Computed values

Crystal	Case	Functional	Remark	log10 of the first-order rate constant for reaction of the adsorbed species, in s⁻¹, at 250 °C
amorphous SiO2 with 4.1 OH/nm²	reaction O-[C3H9Si]* + Ru(EtCp)(dmpd) → O-Ru(EtCp)* + [C3H9Si]dmpd (Ru(EtCp)(dmpd) = (2,4-dimethylpentadienyl)(ethylcyclopentadienyl)ruthenium) at a full inhibitor layer of (dimethylamino)trimethylsilane (bound by SiMe3(NMe2) + H* → SiC3H9* + C2H7N; 2.8 per nm²), less one molecule per cell,, 1.45 nm² supercell, gas pressure 10 Pa	transition-state theory on HSE06-D3(BJ)//r2SCAN+rVV10	not checked against measurements; a higher saddle may lie on the way; from a constrained structure, not a true saddle; one patch of a glass that a learned potential made; the slab has a lower form; with estimated vibrations	-15.2